DFT results

clean surface of Al2O3 in the amorphous phase, surface O atom (bonded to 2 Al, and to Al of the adsorbate; level with the adsorbate-free surface's top heavy atom) beside intact adsorbed AlMe3, at a coverage of 0.90/nm²; HSE06 ΔSCF on r2SCAN+rVV10 geometries (remark: its lab check passed, but had no case like this; one small patch, and a learned potential made the glass; at best metastable, as a reacted form is lower); O 1s BE (vs. E_vac of the adsorbate-free surface, one-point calibration to experiment): 536.70 eV; EB(O 1s) − EB(substrate O 1s): -0.12 eV